DFT results

ωB97M-V//ωB97X-D3(BJ) run on the gas-phase dissociation ZnEt(OEt)⁺ → ZnEt⁺ + OEt (remark: not checked against measurements; a structure keeps a stray imaginary mode) finished: dissociation energy at 0 K = 1.81 eV
ωB97M-V//ωB97X-D3(BJ) run on gaseous CH3OO, name: methylperoxyl radical finished: change in the anion's energy on relaxing from the neutral's geometry = -0.47 eV
a collision-limit estimate on CCSD(T)//PBE0-D3(BJ) run on the gas-phase reaction BH → B + H (remark: not checked against measurements) finished: log10 of an upper bound on the high-pressure rate constant in s⁻¹ (200 °C) = -22.2, log10 of an upper bound on the high-pressure rate constant in s⁻¹ (300 °C) = -15.6, log10 of an upper bound on the high-pressure rate constant in s⁻¹ (400 °C) = -10.9
r²SCAN run on Σ75 52.2° asymmetric (3 -4 0)/(2 -11 10) GB in fcc Rh with segregated O, lowest configuration found in the search, areal density 5.54 solute atoms/nm² (remark: not checked against measurements; the solute changed the boundary's structure) finished: segregation energy from its most stable site in bulk Rh (negative if bound) (mean per solute atom) = -1.88 eV